{"formula": "Ag₂MgSe₄Te", "sg": "Imma", "case": "(110) face, 11.1 Å thick film", "xc": "v2-sregTM", "WF [eV]": 5.0}
{"formula": "CoNi₂Se₄", "sg": "C2/m", "case": "(010) face, 3.6 Å thick film", "xc": "PBEsol", "WF [eV]": 4.8}
{"formula": "N₅Nb₂Ti₂Zr", "sg": "I4mm", "case": "(110) face, 6.5 Å thick film", "xc": "r2SCAN", "WF [eV]": 2.8}
{"formula": "Pt3Cu2", "sg": "P-3m1", "case": "(10-10) surface, 9.4 Å film", "xc": "r2SCAN", "WF [eV]": 5.1}
{"formula": "NiScTi", "sg": "P6̄2m", "case": "(101̄0) face, 9.1 Å thick film", "xc": "PBEsol", "WF [eV]": 3.6}
{"formula": "AgIn₃Pt₂Y₃", "sg": "P6̄2m", "case": "(101̄0) face, 6.7 Å thick film", "xc": "HSE06", "WF [eV]": 3.4}
{"formula": "NiPtZn₃", "sg": "C2/c", "case": "(001) face, 6.4 Å thick film", "xc": "HSE06", "WF [eV]": 4.7}
{"formula": "GeNiTa", "sg": "Pnma", "case": "(010) face, 7.5 Å thick film", "xc": "LDA", "WF [eV]": 4.7}
{"formula": "C₃Nb₂TaTi", "sg": "R3m", "case": "(112̄0) face, 7.8 Å thick film", "xc": "r2SCAN", "WF [eV]": 3.6}
{"formula": "Ge₆HfNi₆", "sg": "P6/mmm", "case": "(101̄1) face, 3.8 Å thick film", "xc": "HSE06", "WF [eV]": 4.7}
{"formula": "Co₂Hf₂In", "case": "(100) thin film, ≈7-Å-thick layer with the outermost Co substituted by Ni, indices in the ordered crystal's lattice basis", "xc": "HSE06", "WF [eV]": 3.9}
{"formula": "Ni₇Pd₃", "sg": "C2/m", "case": "(100) face, 6.4 Å thick film", "xc": "r2SCAN", "WF [eV]": 4.4}
{"formula": "Cu₄GaY₅", "sg": "P4/mmm", "case": "(110) face, 4.9 Å thick film", "xc": "HSE12s", "WF [eV]": 3.2}
{"formula": "SnTe₄Zr", "case": "ultrathin sheet", "xc": "MS-B86bl", "WF [eV]": 5.2}
{"formula": "AuNi₂Zn", "sg": "I4̄m2", "case": "(100) face, 5.6 Å thick film", "xc": "MGGAC", "WF [eV]": 4.9}
{"formula": "Co₄NiPt", "sg": "Pmm2", "case": "(110) face, 4.1 Å thick film", "xc": "PBEsol", "WF [eV]": 5.2}